Simulation summary

HF* dissociation into F* and H* on CO-covered Ru(0001) (CO coverage 3.9 nm⁻²), lateral cell area: 1.02 nm² / optB88-vdW//rev-vdW-DF2 (remark: the same calculation in rev-vdW-DF2 missed its lab check on clean surfaces' barriers) / activation barrier from the adsorbed reactant: 0.54 eV / reverse activation barrier from the separately adsorbed products: 1.14 eV
the reaction MoCp(CO)* → Mo(CO)* + (Cp)* on Mo(111) / rev-vdW-DF2 (remark: this method missed its lab check) / activation barrier from the adsorbed reactant: 0.73 eV